Calculated properties

[r2SCAN ΔSCF on r2SCAN+rVV10 geometries] (101) face of alpha-cristobalite SiO₂ carrying 4.9 hydroxyls per square nanometre as single silanols, O atom (in C10H24N3O3W; bonded to 2 O) of the adsorbed product of the step O-W(NtBu)2(NMe2)* + O3 → O-W(NtBu)2(NMeCH2-OOOH)* (earlier: W(NtBu)2(NMe2)2 binds at O-H and loses NMe2 as HNMe2), surface concentration Γ = 0.61 nm⁻² (remark: not checked against measurements; the product may have lower forms): initial-state part of the O 1s shift (relative to O bonded to 2 O in gaseous O3) = -4.21 eV